Simulation summary

[HSE06 on r²SCAN geometries] non-crystalline InGaZnO4 formed by cooling at 3 kelvin per picosecond, Zn atom (bonded to 4 O at 1.87 to 2.14 Å), defect-free, quenched sample 4 (remark: such values missed their lab check; a learned potential made the glass): quadrupole coupling C_Q of ⁶⁷Zn = -25.8 MHz
[rev-vdW-DF2] α-cristobalite SiO2(101) surface with 4.9 single silanol groups per nm², band of the O-H stretch of weakly hydrogen-bonded OH bonded to Si (4 modes per cell) at the reacting site before the step O-H* + MoOCl4 → O-MoOCl3* + HCl, 1.6 nm² cell: mean length of the stretching bonds = 0.981 Å